Calculated properties

Sc5InN6 [C2/m], (100) surface, 4.8 Å film / HSE03 / calculated VBM–CBM gap 0.0 eV